DFT results

compound & system & method & remark & result \\
\hline
Ru(0001) with hcp-site O at one-quarter-monolayer coverage in a (2×2) arrangement & band of the symmetric C-H stretch of CH3 bonded to C (one mode per cell) at the reacting site after the step Pt(MeCp)Me3 → Pt(MeCp)Me2* + Me*, simulation cell of 1.0 nm² & rev-vdW-DF2 & the product may have lower forms & average length of the stretching bonds 1.103 angstrom \\
α-cristobalite SiO2(101) with 4.9 single silanols per nm² & band of the O-H stretch of weakly hydrogen-bonded OH bonded to Si (the lower in wavenumber of 2 such; one mode per cell) at the reacting site before the step Hf-O-H* + AlMe3 → Hf-O-AlMe2* + CH4 (earlier: HfCl4 binds at O-H and loses Cl as HCl, then H2O replaces the grafted group's Cl with OH, releasing HCl (three times)), 1.6 nm² cell & PBEsol & - & average length of the stretching bonds 0.985 angstrom \\
hydroxylated α-Al2O3(0001) surface with 15.3 bridging OH groups per nm² & band of the O-H stretch of weakly hydrogen-bonded OH bonded to two Al (3 modes per cell) at the reacting site after the step O-H* + HfBr4 → O-HfBr3* + HBr, simulation cell of 1.4 nm² & r²SCAN+rVV10 & the product may have lower forms & average length of the stretching bonds 0.965 angstrom; Cartesian interatomic force constant along the bond 46.8 eV/Å²; H···Br hydrogen bond distance 2.39 angstrom \\
otherwise H-covered Si(001)-2×1 & band of the Si-B stretch of BH2 bonded to Ge and Si (one mode per cell) at the reacting site after the step BH3(g) → BH2* + H* (at the two atoms of one dimer (bare Si and bare Ge)), 2.4 nm² cell & rev-vdW-DF2 & other bonds also changed, which the equation doesn't show; the product may have lower forms & average length of the stretching bonds 2.090 angstrom \\
bare Mo(110) surface & band of the symmetric Mo-N stretch of N bonded to C and three Mo (mixed with the motion of the slab's own bonds; one mode per cell) at the reacting site after the step NMe2* → NMe* + CH3* (earlier: NMe2 is adsorbed alone), simulation cell of 1.1 nm² & PBEsol & the product may have lower forms & average length of the stretching bonds 2.094 angstrom \\
bare Rh(111) & band of the symmetric N-C stretch of CH3 bonded to N (one mode per cell) at the reacting site after the step SiMe3(NMe2) → SiMe3* + NMe2*, 1.0 nm² cell & r²SCAN+rVV10 & the product may have lower forms & average length of the stretching bonds 1.466 angstrom; Cartesian interatomic force constant along the bond 17.8 eV/Å² \\
bare GaN(10-10) & band of the Ga-N stretch of N bonded to three Ga and Hf (one mode per cell) at the reacting site after the step Hf(NMe2)4 → Hf(NMe2)3* + NMe2*, 1.0 nm² cell & r²SCAN+rVV10 & the product may have lower forms & average length of the stretching bonds 1.988 angstrom; Cartesian interatomic force constant along the bond 6.4 eV/Å²; proportion of the band due to the named motion 65 % \\
otherwise H-covered Ge(110) & band of the Ge-H stretch of GeH bonded to three Ge (2 modes per cell) beside the reacting site before the step H2S(g) → SH* + H* (at two bonded surface atoms (bare Ge and bare Ge)), 1.4 nm² cell & r²SCAN+rVV10 & - & average length of the stretching bonds 1.547 angstrom; Cartesian interatomic force constant along the bond 14.5 eV/Å² \\
m-HfO2(001), aminated, with bridging NH2 and bridging OH densities of 3.8 and 3.8 per nm² respectively & band of the O-H stretch of hydrogen-bonded OH bonded to two Hf (the higher in wavenumber of 2 such; one mode per cell) at the reacting site after the step N-H* + MoO2Cl2 → N-MoO2Cl* + HCl, simulation cell of 1.1 nm² & PBEsol & the product may have lower forms & average length of the stretching bonds 1.029 angstrom \\
InGaZnO4 (amorphous, surface OH: 6.9 nm⁻²) & band of the symmetric C-H stretch of CH3 bonded to Al (one mode per cell) at the reacting site before the step O-AlMe(OiPr)* + H2O → O-Al(OH)(OiPr)* + CH4 (earlier: AlMe2(OiPr) monomer binds at O-H and loses Me as CH4), simulation cell of 1.2 nm² & PBEsol & one small patch, and a learned potential made the glass & average length of the stretching bonds 1.104 angstrom \\
β-Si3N4(0001) functionalized with NH2 at 6.0/nm² and NH at 6.0/nm² & band of the symmetric N-H stretch of hydrogen-bonded NH2 bonded to Si (mixed with the N-H stretch of weakly hydrogen-bonded NH bonded to two Si; one mode per cell) at the reacting site after the step N-H* + N-Hf(NH2)3* → (N)2Hf(NH2)2* + NH3 (earlier: HfCl4 binds at N-H and loses Cl as HCl, then NH3 replaces the grafted group's Cl with NH2, releasing HCl (three times)), simulation cell of 1.5 nm² & rev-vdW-DF2 & the product may have lower forms & average length of the stretching bonds 1.027 angstrom \\
clean Si0.5Ge0.5(001)-(2×1) surface & band of the Si-H stretch of SiH bonded to two Ge and Si (one mode per cell) at the reacting site after the step SiH3CH3(g) → SiH2CH3* + H* (at the two atoms of one dimer (bare Si and bare Si)), simulation cell of 2.5 nm² & PBEsol & the product may have lower forms & average length of the stretching bonds 1.509 angstrom \\
bare Al(111) surface & band of the C-O stretch of CO bonded to Al (mixed with the C-O stretch of CO bonded to Mo; one mode per cell) at the reacting site after the step Mo(CO)6 → Mo(CO)5* + CO*, simulation cell of 1.1 nm² & PBEsol & the product may have lower forms & average length of the stretching bonds 1.156 angstrom \\
bare Cu(111) surface & band of the symmetric Cu-C stretch of C bonded to three Cu and O (mixed with the motion of the slab's own bonds; skeletal bend at Cu bonded to C and 9 Cu; one mode per cell) at the reacting site after the step Mo(CO)6 → Mo(CO)5* + CO*, simulation cell of 0.9 nm² & PBEsol & the product may have lower forms & average length of the stretching bonds 2.000 angstrom \\
OH/H-terminated AlN(10-10) (one OH on each surface Al, one H on each surface N) & band of the O-H stretch of hydrogen-bonded OH bonded to Al (one mode per cell) at the reacting site after the step O-H* + SiMe3(NMe2) → O-SiMe3* + HNMe2, simulation cell of 0.9 nm² & PBEsol & the product may have lower forms & average length of the stretching bonds 0.983 angstrom \\
O-capped TiN(111), 1 ML O at next-layer N sites, H on one O in three & band of the Mo-Cl stretch of Cl bonded to Mo (mixed with the motion of the slab's own bonds; one mode per cell) at the reacting site after the step O-H* + MoO2Cl2 → O-MoO2Cl* + HCl, simulation cell of 0.9 nm² & r²SCAN+rVV10 & an idealized termination; the product may have lower forms & average length of the stretching bonds 2.249 angstrom; Cartesian interatomic force constant along the bond 16.7 eV/Å²; proportion of the band due to the named motion 50 % \\